Simulation summary

When interstitial nitrogen near the interface of SiO₂ on Si₃N₄ (1.1 Å into amorphous SiO₂ from interface 2, bonded to 1 N + 1 Si at charge +1 and to 3 Si at charge -3) is calculated with DFT-r2SCAN (remark: one site in one model; shallow levels aren't counted; includes a wider rearrangement of the stack; the defect moves or rebonds away from this site; its depth differs with its charge), the stable charge state at the a-Si₃N₄ VBM is 1 e and the stable charge q with the Fermi energy at the amorphous Si₃N₄ conduction-band edge is -3 e.